We ran vdW-DF on the (001) surface of Ba2PbF6 in Immm (19.2 Å film) and found that its IP is 5.16 eV.
We ran HSE06 on a (11-20) slab of ZnBeS2 (parent-cubic {110} orientation, thickness of about 7 Å, with replacement of the outermost sulfur by selenium) and found that its IP is 6.85 eV.